Calculated properties

Fe impurity at the Σ9 (114)[11̄0] symmetric tilt grain boundary in body-centered cubic Mo, solute swapped for a Mo atom 1.9 Å from the plane of the boundary, one per 0.84 nm² of boundary area by r²SCAN (remark: this method missed its lab check) -> segregation energy from a substitutional site in bulk Mo (negative if bound) -0.13 eV
ruthenium at the coincidence-lattice interface of molybdenum (110) with the titanium-terminated (111) face of TiN, one solute per 0.98 nm² of interface, lattice-matched at 14:13 surface cells with a 0.8° twist, mismatch strain of 0.2% and -2.7% taken up by TiN by RPBE (remark: not checked against measurements; an idealized interface, with no sites tried inside the TiN) -> segregation energy from a substitutional site in bulk Mo (negative if bound) (most stable site) -0.59 eV